RPBE//rev-vdW-DF2 predicts that HCHO(ads) → HCO(ads) + H(ads) on Ru(0001) at a CO precoverage of 9.8 nm⁻² (slab area 1.02 × 10⁻¹⁴ cm² per cell) (remark: any barrier to entering the layer is left out) has a transition-state energy referenced to the vapour-phase reactant of 0.47 eV.